Computed values

Within r2SCAN, AgNiF3 (space group Pnma, No. 62) is found to have a heat of formation of -1.8 eV/atom.

Cr2CuB2 (space group I-4m2, No. 119) was studied in r2SCAN, where its heat of formation equals -0.3 eV/atom.

HfGeSe3 (space group R-3) was studied in r²SCAN+D4, where its heat of formation equals -0.9 eV/atom.

Within HSE06, CuGaSnSeS3 (space group P1, No. 1) is found to have a heat of formation of -0.6 eV/atom.

Within r²SCANh, Mg3WO6 (space group R-3, No. 148) is found to have a heat of formation of -2.7 eV/atom.

Within HSE06, SrBi2S4 (space group Pnma, No. 62) is found to have a heat of formation of -0.9 eV/atom.

Within r2SCAN, Ba8V15TcO40(SeO3)8 (space group Pm, No. 6) is found to have a heat of formation of -2.3 eV/atom.

Within r²SCAN+U, Ca2MnCr2VO8 (space group Pc, No. 7) is found to have a heat of formation of -2.7 eV/atom.

Sc2HgB3 (space group P-3m1) was studied in r²SCAN+rVV10, where its heat of formation equals -0.8 eV/atom.

Within r2SCAN, Ta2FeAl3 (space group P63/mmc) is found to have a heat of formation of -0.4 eV/atom.

Within r2SCAN, Ca2Al2Ge2Te (space group R-3m, No. 166) is found to have a heat of formation of -0.9 eV/atom.

Within r2SCAN, delafossite CuScO2 (space group R-3m) is found to have a heat of formation of -2.6 eV/atom.

Within r2SCAN, ZrRu2Si2 (space group I4/mmm, No. 139) is found to have a heat of formation of -0.8 eV/atom.

Within r2SCAN, Lu3Ag2Zn2 (space group I4/mmm, No. 139) is found to have a heat of formation of -0.3 eV/atom.

Within r2SCAN, Hf2Pt3In2 (space group I4/mmm, No. 139) is found to have a heat of formation of -0.8 eV/atom.

TbAuZnAs2 (space group P3m1) was studied in r2SCAN, where its heat of formation equals -0.7 eV/atom.

Within r2SCAN, NbAg2 (space group Cmme, No. 67) is found to have a heat of formation of 0.1 eV/atom.

Y2Si2O7 (space group P21/m) was studied in r²SCAN+rVV10, where its heat of formation equals -3.5 eV/atom.

PaOF3 (space group R-3c, No. 167) was studied in r²SCAN+rVV10, where its heat of formation equals -4.0 eV/atom.

ScTiCN (space group P4/nmm, No. 129) was studied in r2SCAN, where its heat of formation equals -1.5 eV/atom.

HfSi2N4 (space group R-3m) was studied in r2SCAN, where its heat of formation equals -1.3 eV/atom.

Within r²SCANh, MoTe (space group P213, No. 198) is found to have a heat of formation of 0.3 eV/atom.

Within HSE06, BeSi2CN2 (space group I-4m2, No. 119) is found to have a heat of formation of -0.9 eV/atom.

Within r2SCAN, Ti5Al4Si (space group P4/m, No. 83) is found to have a heat of formation of -0.5 eV/atom.